Computed values

[r2SCAN] fluorite-type CoSi₂, +2% uniaxial strain along [110], other dimensions held: D(E) averaged from about 0.2 eV below to about 0.2 eV above EF = 0.330 states/eV per atom, average electron speed at the Fermi level = 7.667 10⁵ m/s, ΔE vs. the undeformed cell = 4.965 meV/atom, axial stress under uniaxial loading (tensile positive) = 6.263 GPa
[PW91] ZrHfC2 (P-6m2): D(E) averaged from about 0.2 eV below to about 0.2 eV above EF = 0.157 states/eV per atom, average electron speed at the Fermi level = 6.163 10⁵ m/s
[WC] LiIn₂Ge (Fm-3m): D(E) averaged from about 0.2 eV below to about 0.2 eV above EF = 0.534 states/eV per atom, average electron speed at the Fermi level = 6.353 10⁵ m/s
[PBEsol] TiRu (Pm-3m), on the lattice of ZrRu: D(E) averaged from about 0.2 eV below to about 0.2 eV above EF = 0.285 states/eV per atom, average electron speed at the Fermi level = 5.211 10⁵ m/s, Drude ħω_p (rms average over x, y and z) = 3.829 eV, ρ0λ averaged over transport directions = 20.44 10⁻¹⁶ Ω m²
[PBE] CsCl-type ScAg, +1% uniaxial strain along [001]: D(E) averaged from about 0.2 eV below to about 0.2 eV above EF = 0.871 states/eV per atom, average electron speed at the Fermi level = 4.279 10⁵ m/s, Drude ħω_p (rms average over x, y and z) = 4.816 eV, ħω_p,ab = 4.795 eV, intraband plasma frequency ωp (E ∥ c) = 4.857 eV, ρ0λ averaged over transport directions = 10.68 10⁻¹⁶ Ω m²
[PBE] Cu₂Al₃ (P-3m1): D(E) averaged from about 0.2 eV below to about 0.2 eV above EF = 0.257 states/eV per atom
[PBE] Nb₂CAs MAX phase: D(E) averaged from about 0.2 eV below to about 0.2 eV above EF = 0.372 states/eV per atom
[LAK] ordered Zr₀.₇₅Ti₀.₂₅N (Pm-3m): D(E) averaged from about 0.2 eV below to about 0.2 eV above EF = 0.389 states/eV per atom